Simulation summary

Calculations on zinc-blende AlP with PBEsol yield a lattice thermal conductivity at 300 K, averaged over x, y and z of 86.55 W/(m·K) and a mean κ_lat of the monoisotopic crystal at T = 300 K of 86.55 W/(m·K). In the lab, it shows a thermal conductivity of 90 W/(m K) (zincblende, 298 K).
Calculations on rock-salt ScSe in Fm-3m with PBEsol yield a bulk modulus of 92 GPa.